First-principles data

[HSE06-D3(BJ)//r2SCAN+rVV10] amorphous HfO₂ surface with an OH density of 6.7 nm⁻², tetrakis(dimethylamido)hafnium adsorbed on a full inhibitor layer of CF3COOH (bound by CF3COOH + OH* → C2O2F3* + H2O; 4.2 per nm²), less one molecule per cell,, cell footprint 1.19 nm² (remark: not checked against measurements; one patch of a glass that a learned potential made): adsorption energy of the intact molecule, negative when bound = -0.88 eV
[RPBE] bcc iron in Im3̄m, #229, substitutional Si (SiFe) (remark: this method missed its lab check): hydrostatic strain-induced shift in formation energy at ΔV/V = -1.5% = 20 meV, hydrostatic strain-induced shift in formation energy at ΔV/V = +1.5% = -30 meV, change in defect formation energy at -2% biaxial strain in the (110) plane = 26 meV, change in defect formation energy at +2% biaxial strain in the (110) plane = -46 meV, change in defect formation energy at -1% strain under uniaxial stress along [100] = 3 meV, change in defect formation energy at +1% strain under uniaxial stress along [100] = -7 meV